r2SCAN+rVV10 predicts that a freestanding (100)-oriented nonpolar Pbcn Hf0.5Zr0.5O2 thin film with a thickness of 6 cation layers (indices for lattice parameters 4.9, 5.7 and 5.2 Å, cation planes alternately Hf and Zr, ε_biaxial = +1.5%, pristine surfaces) (remark: not checked against measurements) has an in-plane stress along the cell's 5.29 Å edge (of the equally strained bulk crystal, positive if tensile) of 2.75 GPa, an in-plane stress perpendicular to the cell's 5.29 Å edge (of the equally strained bulk crystal, positive if tensile) of 1.76 GPa, an in-plane shear stress magnitude along the cell's 5.29 Å edge (of the equally strained bulk crystal) of 0.00 GPa, a surface stress along the cell's 5.29 Å edge (positive if tensile) of -4.10 N/m, a surface stress perpendicular to the cell's 5.29 Å edge (positive if tensile) of -1.15 N/m and a magnitude of the shear surface stress along the cell's 5.29 Å edge of 0.10 N/m.